DFT results

Q: What does LDA give for Pd3Cu2In2 (space group R-3m)?
A: The density of states within about 0.2 eV of the Fermi level is 0.358 states/eV per atom.

Task: estimate the r2SCAN result for orthorhombic Co2Pt2NiAl5 (space group Amm2, No. 38) (+1.2% uniaxial strain along [010]).
Answer: density of states within about 0.2 eV of the Fermi level 0.404 states/eV per atom and spin polarisation near the Fermi level -13.63 %